Calculated properties

crystal, space group, theory, remark, formation energy [eV per atom], lab value
Ga2 P1 Sb1, "I-42d, tetragonal", SCAN+rVV10, -, -0.26, -
Cd1 I1 Li1 Se1, "R3m, rhombohedral", r²SCAN, -, -1.10, -
Cd2 O6 Sr1 W1, "C2/m, monoclinic", PBEsol, -, -1.92, -
Al1 In2 Mg1, "I-4m2, tetragonal", MACE-MPA-0 (machine-learned potential), -, 0.04, -
zinc-blende AlAs, -, RPA@r2SCAN, -, -0.67, formation enthalpy -27.8 kcal/mol (298 K)
SnGe3Si8, P3m1, LDA, doubtful: it includes the strain energy of another functional's geometry, 0.06, -
Mg1 S1 Y3, "Pm-3m, cubic", SCAN+rVV10, -, -0.88, -
C1 N3 Ta4, "Pm, monoclinic", r²SCAN, -, -0.89, -
Mo1 Pt1 Ru1 Ta1, "Pmmm, orthorhombic", HSE06, doubtful: it includes the strain energy of another functional's geometry, -0.44, -
Ag1 Hf1 Sb1, "P4/nmm, tetragonal", r²SCAN, -, -0.22, -
Ag5 Au2, "C2/m, monoclinic", r²SCAN, -, -0.06, -
H6 Ir1 K1 Pb1, "F-43m, cubic", HSE06, -, -0.21, -